Calculated properties

| Compound | Space group | Case | Theory | Remark | Result |
|---|---|---|---|---|---|
| cubic Mn5GaSe8 (100) surface | F-43m | Ga termination above Mn2Se2 and, on the other side, Mn2Se2 termination above 2 Se | r²SCAN | - | mean surface energy γ 0.48 J/m²; directionally averaged mean tensile surface stress f 1.4 N/m |
| tetragonal PdB2O4 | I-42d | v(Pd) center, at (0, 0, 0) on Wyckoff site 4a, growth optimized to form this defect | r2SCAN with HSE06 band edges | further charges may be stable | defect formation enthalpy with the Fermi energy at midgap 2.15 eV |
| γ-Li3PO4 (100) surface | - | Li2O2 termination above PO, from the bulk band edges | HSE | - | E_vac − E_CBM -0.47 eV |
| LaVxTi1−xO3 (x = 0.75) | Pnma | substitutionally disordered alloy | r2SCAN+U | - | formation energy from the elements -3.35 eV/atom |
| tetragonal Sc5Rh4Si10 (100) surface | P4/mbm | Si termination above Rh and ScSi2 | r²SCAN | - | vacuum work function 4.74 eV |
| monoclinic CaTe2O5 | P2_1/c | C(O) center, crystallographic site 4e, x/a = 0.48, y/b = 0.61, z/c = 0.09 | HSE | further charges may be stable | E(+4/+2) - E_VBM 1.84 eV; E_CBM - E(+4/+2) 2.87 eV; E(+2/+1) - E_VBM 2.25 eV; E_CBM - E(+2/+1) 2.47 eV; E(+1/0) - E_VBM 2.78 eV; E_CBM - E(+1/0) 1.94 eV |
| MgZnO2 | P3m1 | Zn on Mg's site, in the growth that favours it most | r2SCAN with HSE06 band edges | Its formation energy is below zero at every Fermi level, so either the crystal takes up this defect in bulk, or a competing phase that would limit it isn't listed | defect formation enthalpy with the Fermi energy at midgap -0.13 eV |
| LuCu2Si2 | I4/mmm | (001) surface, ending in half a plane of Lu over Si | r²SCAN | - | surface energy γ 1.97 J/m² |